Calculations on a neutral Pt-site vacancy in PbPt5Si in P4/mmm (Pt-rich conditions) with PBEsol yield a formation energy of 0.12 eV.
Calculations on Sr3Al2O6 in C2/c with r²SCAN yield a volume of 14.4 Å³ per atom.
With r2SCANh, we obtain for Al24Ga7InN32 in Cm a calculated band gap of 4.71 eV.
With HSE06, we obtain for ordered Mg0.5Cd0.5Br2 in I-4 a volume of 38.4 Å³ per atom.
With G0W0 with spin-orbit coupling, we obtain for VO(AsO4) in P21/c a calculated band gap of 4.38 eV.
With r²SCAN, we obtain for Chevrel phase Mo6InS8 a volume of 18.6 Å³ per atom.
With HSE06, we obtain for iseite (Mo3Mn2O8) a calculated least direct gap of 2.46 eV.
Calculations on MgLi4Si in P-3m1 with r²SCAN yield a shear modulus of 23 GPa and a Young's modulus of 55 GPa.
With r²SCAN, we obtain for Ga2Al2SiO8 in C2/m a formation energy of -2.72 eV per atom.
Calculations on Ni7CdBa8F32 in P1 with r2SCAN+U yield a shear modulus of 28 GPa and a Young's modulus of 73 GPa.
Calculations on Be3Rh4Ti in P4/mmm with r²SCAN yield a volume of 11.6 Å³ per atom.
With r²SCAN, we obtain for In2Ag2Te3S in C2 an electronic permittivity by r2SCAN of 9.02.
With r2SCAN+rVV10, we obtain for TiBe in Pm-3m a bulk modulus of 132 GPa.
Calculations on MoScO4 in P-1 with a fit to the RPA's screening (on r2SCAN's bands) yield an inverse range of the screening of 1.42 Å⁻¹.
With r²SCAN, we obtain for Ni3NaO5 in P21/m a volume of 9.5 Å³ per atom.
Calculations on TaThC2(102) in Pnma with r²SCAN yield a surface energy of 1.96 J/m².
With r²SCAN, we obtain for NiHf5Sb3 in P63/mcm a formation energy of -0.58 eV per atom.
Calculations on GeSi2O6 in C2/c with a fit to the RPA's screening (on r2SCAN's bands) yield an inverse range of the screening of 1.35 Å⁻¹.
Calculations on ZrCu2Se3 in C2/m with r²SCAN yield a volume of 21.2 Å³ per atom.
Calculations on Ag5Ca3(11-21) in P-62m with r²SCAN yield a surface energy of 0.69 J/m².
Calculations on Ti2ZrO6 in P1 with G₀W₀@r2SCAN (with r2SCAN's spin-orbit coupling added) yield a calculated least direct gap by G0W0 with spin-orbit coupling of 4.54 eV and a calculated excess of the least direct gap over the band gap by G0W0 with spin-orbit coupling of 0.00 eV.
Calculations on GaPtZr4(111) in I422 with r²SCAN yield a surface energy of 1.86 J/m².
Calculations on NiSc3C4 in Immm with r²SCAN yield a surface energy of the lowest termination of the easiest face of 1.57 J/m² and a work function of the lowest termination of the easiest face of 3.38 eV.
Calculations on BiAg3Te3 in R-3 with HSE06 yield a calculated least direct gap of 1.40 eV and a calculated band gap with spin-orbit coupling of 0.66 eV.